compound & system & functional & remark & result \\
\hline
CC(O)CHCO on Mo(111) & - & rev-vdW-DF2 & - & sum of net atomic Bader charges over the adsorbate -2.56 e; work-function difference between the surface with and without the adsorbate, one adsorbate per 1.2 nm² 0.16 eV; harmonic ν$_{max}$ of the adsorbate 3015 1/cm \\
am-SiO$_2$ with a surface OH concentration of 4.1 per nm² & C atom (in a molecule with no bond to the surface; bonded to 2 H, C and S) of intact adsorbed BuSH, surface coverage 0.69 nm⁻² & HSE06 ΔSCF on r2SCAN+rVV10 geometries & its lab check passed, but had no case like this; one small patch, and a learned potential made the glass; the surface is metastable, as it has a lower form & C 1s XPS peak position on a binding-energy scale zeroed at the adsorbate-free surface's vacuum level and calibrated with one measured line 291.33 eV \\
amorphous form of InGaZnO$_4$ & O atom (bonded to 1 In and 3 Zn; 3.93 Å from the defect) at interstitial H (charge +1; as a hydroxyl; nearest metals Ga at 2.5 Å, Zn at 2.5 Å, Zn at 2.7 Å, Ga at 2.8 Å and Ga at 3.0 Å) & LAK on r2SCAN geometries & such values missed their lab check; a learned potential made the glass; includes a lasting rearrangement of the glass & ¹⁷O quadrupole coupling C_Q (eQV_zz/h) 3.01 MHz \\
HfO$_2$($\bar{1}$11) (monoclinic, hydroxylated, terminal OH 2.3/nm², bridging OH 2.3/nm²) & band of the torsion of OH bonded to Hf (mixed with the Hf-O stretch of OH bonded to Hf; 4 modes per cell) at the reacting site before the step O-H* + HfI4 → O-HfI3* + HI, cell area 1.3 nm² & PBEsol & not checked against measurements; less sure, as it couples to atoms that were held; rough, from few k-points & total in-plane IR intensity per cell (both components added) 320 km/mol \\
freestanding Hf$_{0.5}$Zr$_{0.5}$O$_2$ membrane with (111) faces and 5 cation layers, derived from the monoclinic P21/c polymorph & Hf/Zr alternating plane by plane, coverage of 4 added O (as peroxide) per 49 Å² on each face & r2SCAN+rVV10 & not checked against measurements & mean M–(μ_3-O) bond distance on the face with the higher vacuum energy level 2.06 Å; mean net atomic charge from Bader analysis for oxygen bonded to 3 cations at the surface with the higher vacuum energy level -1.28 e; mean M–(μ_4-O) bond distance on the face with the higher vacuum energy level 2.23 Å; mean net atomic charge from Bader analysis for oxygen bonded to 4 cations at the surface with the higher vacuum energy level -1.36 e; mean bond length of peroxide O bound to 1 cation (at the face with the higher vacuum level) 2.05 Å; mean Bader charge of peroxide O bound to 1 cation (at the face with the higher vacuum level) -0.56 e \\
amorphous Si3N4 with 4.3 NH2 and 4.3 NH per nm² & etch step (*N)3Si(NH2) + HF(g) → (*N)2SiF(NH2) + *NH (HF breaking the Si-N back bond), at the Si that starts bonded to N at 1.72, N at 1.75, N at 1.77 and N at 1.77 Å, whose 1.77 Å bond breaks, 1.16 nm² cell & RPBE//r2SCAN+rVV10 & r2SCAN+rVV10 missed its lab check on barriers; a higher saddle may lie on the way; its edge-sharing tetrahedra may be unusually reactive; one patch of a glass that a learned potential made; one site of one small amorphous model; the saddle covers only a later part of the step; the saddle covers only part of the step; the surface is metastable, as it has a lower form & E$_a$,rev 1.96 eV \\
bare Ru(0001) & F atom (bonded to W, and to Ru of the surface; F-W 2.14 Å, F-surface Ru 2.22 Å) of intact adsorbed WF6, coverage 0.99 per nm² & r2SCAN on r2SCAN+rVV10 geometries & - & ground-state partial charge on F from Bader analysis -0.67 e; Q$_{Bader}$ of F (final state, incl. core-hole charge) -0.04 e; change in adsorbate Bader electron population from the ground state to the core-hole state (overestimates electron transfer) 0.56 \\
bare (100)-oriented silicon surface with asymmetric dimers in a primitive (2×2) pattern & surface Si atom (bonded to 3 Si, and to Cl of the adsorbate; 0.4 Å below the adsorbate-free surface's top heavy atom; one of 2 alike) beside intact adsorbed GaCl3, surface coverage 0.85 nm⁻² & PBEsol ΔSCF on r2SCAN+rVV10 geometries & its lab check passed, but had no case like this; partly dissociated, with a bond stretched by over 18%; at best metastable, as a reacted form is lower & Si 2p3/2 XPS peak position on a binding-energy scale zeroed at the adsorbate-free surface's vacuum level and calibrated with one measured line 104.97 eV; Si 2p3/2 binding energy shift relative to the substrate peak 0.63 eV \\